## rhombohedral TiBaO3 (#160)
HSE results
formation energy: -3.23 eV per atom
measured: TiBaO3 (P4mm): formation enthalpy -1659.8 kJ/mol (298 K)

## hexagonal PI3 (#173)
r2SCAN+D4 results
formation energy: -0.06 eV per atom
measured: formation enthalpy -46 kJ/mol (hexagonal, 298 K)

## orthorhombic Ta2NiS5 (#63)
r²SCAN results
formation energy: -1.07 eV per atom

## monoclinic WY2O6 (#8)
r²SCAN results
formation energy: -3.15 eV per atom
measured: WY2O6 (P2/c): formation enthalpy -2929 kJ/mol